DFT results

According to rev-vdW-DF2, substitutional O at a site 3.1 Å below the W(100) surface (O does not stay on-site when relaxed) has an O z-coordinate relative to the top atoms of the clean slab (positive towards vacuum) of -3.14 Å, an off-centre displacement of the oxygen atom of 1.26 Å, a nearest-neighbor O–W distance of 2.07 Å, a net Bader charge of O of -1.17 e and a maximum displacement of the host atoms of 0.61 Å.
According to r2SCAN+rVV10, imidazole adsorbed on bare Ru(0001) (molecularly adsorbed at 0.99 per nm²) (remark: this method missed its lab check) has an adsorption energy (negative if bound) of -2.03 eV.
According to r²SCAN, Cl occupying Co sites at the coincidence-lattice interface of B20-structured CoSi(001) against N-terminated TiN(111) (1 solute per 1.15 nm², 6:15 surface unit cell match, twist angle 0°, TiN strain 1.5% and -2.4%) (remark: this method missed its lab check; an idealized interface, with no sites tried inside the TiN; may not be fully relaxed; the host has moments that may be an artifact; the interface was relaxed in a higher electronic state) has a Rice-Wang change in work of separation per solute atom, solute on the CoSi fracture surface (negative if embrittling) of -3.38 eV and a change in Griffith work of interfacial separation due to the solute, per unit area, solute on the CoSi free surface after cleavage of -0.47 J/m^2.
According to ωB97M(2)//PBE0-D3(BJ), the gas-phase reaction Rh(CO)4 → Rh(CO)3 + CO (remark: not checked against measurements) has a bond-breaking enthalpy at 298 K of 95.2 kJ mol⁻¹.